When Sr2MnRuO6 (I4/m) is calculated with r2SCAN meta-GGA (remark: the magnetic order is undecided), the maximum local magnetic moment is 3.06 μB, the magnetization is 0.00 T, the modulus of the electron spin polarization P(EF) is 0.0 % and the energy gain of the FM state over the most stable alternative spin configuration is -95 meV per magnetic atom.

We ran r2SCAN meta-GGA on Rb2HgPtF6 (Fm-3m) and found that its formation enthalpy is -2.04 eV/atom.

We ran PBE force theorem, Monte Carlo on Tl2MnPdF6 (P4/mmm) (transition: Néel) and found that its T_N (magnetic force theorem) is 551 K.

When NiVF4 (I-4m2) is calculated with r²SCAN+U, the maximum local magnetic moment is 2.26 μB, the magnetization is 0.00 T and the energy gain of the FM state over the most stable alternative spin configuration is -15 meV per magnetic atom.

We ran HSE06 hybrid DFT on rock-salt barium selenide and found that its theoretical band gap Eg is 2.83 eV. Measurements on it find a band gap of 3.7 eV.

When La2PtGe6 (Amm2) (compare: mixture) is calculated with LDA against the same mixture, the ΔE_LDA vs. competing-phase mixture is 61 meV atom⁻¹.

We ran r²SCAN+rVV10 on CuCl2 (cupric chloride) (Pnnm) (remark: the magnetic order is undecided) and found that its magnetic moment per atom is 0.00 Bohr magnetons per atom.

When Tl2Ba2CaNi2O8 (I4/mmm) is calculated with r2SCAN meta-GGA, the formation enthalpy is -1.75 eV/atom.